4H-SiC [P63mc], Sn on Si's site, 4H polytype, hexagonal (h) Si site, neutral by PBEsol (partly with r2SCAN force constants) + T-matrix (remark: not checked against measurements; from a small supercell, whose images affect the defect strongly) -> ν_res for phonon scattering 4.5 THz